First-principles data

When HgGeO3 [R32] (-2% biaxial strain in the (0001) plane) is calculated with WC (remark: doubtful), the density of electronic states g(E) within roughly 0.2 eV on either side of the Fermi level is 0.041 states/eV per atom.

When PdPb$_2$Zn [Pmm2, No. 25] is calculated with GGA-PBEsol, the density of electronic states g(E) within roughly 0.2 eV on either side of the Fermi level is 0.378 states/eV per atom.

We ran GGA-PBEsol on hexagonal WC [P-6m2] (-0.5% biaxial strain in the (0001) plane) and found that its density of electronic states g(E) within roughly 0.2 eV on either side of the Fermi level is 0.141 states/eV per atom, its strain-induced change in total energy is 1.721 meV per atom and its mean in-plane stress σ$_∥$ (positive = tensile) is -4.675 GPa.

When Ga2Al2N3Sb [Pm] is calculated with DFT-LDA, the density of electronic states g(E) within roughly 0.2 eV on either side of the Fermi level is 0.104 states/eV per atom.

We ran GGA-PBE on Pd$_5$B [I4/mmm, No. 139] (+1.2% axial strain in the [110] direction) and found that its density of electronic states g(E) within roughly 0.2 eV on either side of the Fermi level is 0.709 states/eV per atom, its strain-induced change in total energy is 0.987 meV per atom and its uniaxial tensile stress (negative in compression) is 1.973 GPa.

We ran WC on A15 Ta$_3$Ge [Pm-3n, No. 223] and found that its density of electronic states g(E) within roughly 0.2 eV on either side of the Fermi level is 1.093 states/eV per atom.

We ran GGA-PBE on WNi$_2$Cu [Fm-3m, No. 225] and found that its density of electronic states g(E) within roughly 0.2 eV on either side of the Fermi level is 0.901 states/eV per atom and its average electron speed at the Fermi level is 2.409 10⁵ m/s.

We ran r²SCAN on CrPb [P6$_3$/mmc, No. 194] (remark: not the ground state) and found that its density of electronic states g(E) within roughly 0.2 eV on either side of the Fermi level is 0.636 states/eV per atom, its average electron speed at the Fermi level is 5.611 10⁵ m/s, its DOS spin polarization near E$_F$ is -5.16 % and its largest local magnetic moment (spin contribution) is 3.657 Bohr magnetons.